Calculations on SrFI/GaTe bilayer with HSE06 with r2SCAN's spin-orbit shift yield a calculated band gap of GaTe of 2.11 eV and a calculated band gap of SrFI of 5.42 eV.
Calculations on Sc3GeN2 (space group P63/mmc) with r²SCAN yield an epitaxial strain on AlN(0001) at the optimal symmetry-conserving lattice match of 3.5 %, a smallest commensurate supercell area on AlN(0001) with strain ≤ 2% of 109 Å², an in-plane strain for the best simple symmetry-conserving match to (0001)-oriented AlN of 3.5 % and a misfit strain for the best simple lattice match to AlN(0001) of 3.5 %.
Calculations on the tetragonal Sr2Nb5O9(001)/hexagonal NbB2(0001) interface, fit 3 with r2SCAN+rVV10 yield a work of separation of 2.08 J/m^2, a smallest cross-interface atomic separation of 2.80 Å and a contact potential difference Φ(Sr2Nb5O9) − Φ(NbB2) of -4.63 eV.
With r2SCAN+rVV10, we obtain for I-42d AgInSe2(110) on Pnma LaYO3(100) a work of separation of 1.08 J/m^2, a smallest cross-interface atomic separation of 2.07 Å and a dipole potential step across the interface of 1.04 eV.
Calculations on the Nb3Cu–a-Al2O3 interface with r2SCAN with HSE06 band edges (remark: a learned potential made the glass; doubtful) yield an E_F − E_v at the interface of 4.48 eV.
Calculations on Cu23Ag17 (space group P1) with r²SCAN yield a cell volume per atom of 14.0 Å^3/atom.
With r2SCAN+rVV10, we obtain for the cubic HfO2(110)/half-Heusler HoNiSb(110) interface a work of separation of 2.01 J/m^2, a smallest cross-interface atomic separation of 2.07 Å and a dipole potential step across the interface of -1.41 eV.
With r2SCAN+rVV10 with HSE06 band edges, we obtain for a hexagonal TaSi2(10-10)/cubic Ca3SnO(110) Schottky contact (remark: this method failed a lab check: a barrier's change between two metals on one substrate) an E_c − E_F at the interface of 0.667 eV and an E_F − E_v at the interface of -0.427 eV.